| Crystal | Case | Method | Remark | Result |
|---|---|---|---|---|
| Sr-Hf co-doped wurtzite GaN with 12.5% Sr and 12.5% Hf on the cation sites | 0 GPa, Ga36Sr6Hf6N48 quasirandom supercell, single configuration | r2SCAN+rVV10 | not checked against measurements | ε11^S (static, ⊥ c) 11.45; low-frequency dielectric constant for E ∥ c, clamped cell 12.87 |
| H-transfer step from adsorbed CH2CH to the Mo(110) surface, CH2CH* → CH2C* + H* | - | harmonic transition-state theory on RPBE//rev-vdW-DF2 | - | lg(k_fwd/s⁻¹) at 200 °C 7.1; lg(k_fwd/s⁻¹) at 300 °C 8.3; lg(k_fwd/s⁻¹) at 400 °C 9.1; 300 °C reverse rate constant per site at unit coverages, log10(k/s⁻¹) 5.5 |